Q: What does RPBE on r2SCAN geometries give for Co diffusion via vacancies in NiSi (nickel monosilicide) in Pnma (on Ni's site, paired with a vacancy of Ni, axes b < a < c) (remark: not checked against measurements; activation energies built on it missed their lab check)?
A: The migration energy along [010] is 2.46 eV, the upper bound on the migration barrier for three-dimensional diffusion is 2.74 eV and the E_saddle,max (solute hops) − E_min (solute–vacancy pair) is 2.46 eV.

Task: estimate the GGA-PBEsol result for Rh_Si–V_Si defect complex in RhSi (rhodium silicide) in Pnma (remark: the same calculation in r2SCAN missed its lab check on diffusion in compounds; a lower path may exist).
Answer: a-axis diffusion barrier 1.60 eV, diffusion activation energy Q along the a axis, defect formation plus migration, stoichiometric composition at 300 °C 6.36 eV, b-axis migration barrier 0.88 eV, activation energy for diffusion along b (formation + migration), stoichiometric crystal at 300 °C 5.64 eV, E_m along c 1.60 eV and c-axis diffusion activation energy Q, E_f + E_m, stoichiometric composition at 300 °C 6.36 eV

Task: estimate the PBEsol on r2SCAN geometries result for Co diffusion via vacancies in TaB2 (tantalum diboride) in P6/mmm (on Ta's site, paired with a vacancy of Ta) (remark: not checked against measurements; an upper bound; activation energies built on it missed their lab check).
Answer: activation energy for migration within the (001) plane 4.80 eV, upper bound on the migration barrier for three-dimensional diffusion 6.92 eV and E_saddle,max (solute hops) − E_min (solute–vacancy pair) 1.20 eV

Q: What does r²SCAN give for In diffusion via vacancies in CuAl2 (copper dialuminide) in I4/mcm (on Al's site, paired with a vacancy of Al) (remark: not checked against measurements; activation energies built on it missed their lab check)?
A: The activation energy for migration within the (110) plane is 0.88 eV, the upper bound on the migration barrier for three-dimensional diffusion is 1.18 eV and the E_saddle,max (solute hops) − E_min (solute–vacancy pair) is 0.88 eV.

Task: estimate the RPBE on r2SCAN geometries result for Cr diffusion via vacancies in Al3Sc (scandium trialuminide) in Pm-3m (on Al's site, paired with a vacancy of Al) (remark: not checked against measurements; activation energies built on it missed their lab check).
Answer: activation energy for migration in three dimensions 1.14 eV and E_saddle,max (solute hops) − E_min (solute–vacancy pair) 1.14 eV

Task: estimate the optB86b-vdW on r2SCAN geometries result for diffusion of interstitial Ta in MoSi2 (molybdenum disilicide) in I4/mmm (remark: not checked against measurements).
Answer: activation energy for migration within the (001) plane 1.55 eV, upper bound on the migration barrier for three-dimensional diffusion 3.29 eV, true interstitial energy above the ground-state configuration on a host lattice site 0.29 eV and E_m for the direct interstitial mechanism, solute never residing on a host site 1.30 eV

Task: estimate the PBEsol on r2SCAN geometries result for diffusion of interstitial Cu in Ti2N (dititanium nitride) in P42/mnm (remark: not checked against measurements).
Answer: migration energy along [001] 0.33 eV, activation energy for migration in three dimensions 2.88 eV and E_sol of Cu at the highest saddle point (μ_Cu = E_bulk) 3.61 eV

Task: estimate the RPBE on r2SCAN geometries result for Ni migration by the vacancy mechanism in TiN in Fm-3m (on N's site, paired with a vacancy of N) (remark: not checked against measurements; activation energies built on it missed their lab check).
Answer: activation energy for migration in three dimensions 2.45 eV and E_saddle,max (solute hops) − E_min (solute–vacancy pair) 1.32 eV

Q: What does r²SCAN give for Mg diffusion via vacancies in NiAl (nickel monoaluminide) in Pm-3m (on Ni's site, paired with a vacancy of Ni) (remark: not checked against measurements; an upper bound; activation energies built on it missed their lab check)?
A: The activation energy for migration in three dimensions is 2.86 eV and the E_saddle,max (solute hops) − E_min (solute–vacancy pair) is 1.37 eV.

Q: What does GGA-PBEsol give for the Ta adatom on Si-terminated C40 TaSi2(10-10) (top atoms shifted to the lowest form found in the cut's own cell) (remark: the same calculation in r2SCAN missed its lab check on pure metals' adatoms; its lowest form is Ta on Si's site plus Si adatom; a lower path may exist; this form of the face wouldn't be stable in equilibrium)?
A: The E_m (⊥ [010]) is 2.20 eV, the diffusion activation energy normal to [010], including the defect formation energy, for the stoichiometric crystal at 300 °C is 3.75 eV and the energy of the saddle point for diffusion perpendicular to [010] with respect to the unreconstructed defect is 1.70 eV.

Q: What does HSE06 on r2SCAN geometries give for W diffusion via vacancies in TiC (titanium carbide) in Fm-3m (on Ti's site, paired with a vacancy of Ti) (remark: not checked against measurements; a lower, disordered structure isn't counted; a lower path may be missing; a hybrid on so coarse a k-mesh is unreliable in a metal; activation energies built on it missed their lab check)?
A: The activation energy for migration in three dimensions is 5.83 eV.

Q: What does rev-vdW-DF2 give for diffusion of the Co self-interstitial in bulk B20 CoSi (remark: the same calculation in r2SCAN missed its lab check; not relaxed in its magnetic state)?
A: The migration energy barrier is 1.22 eV.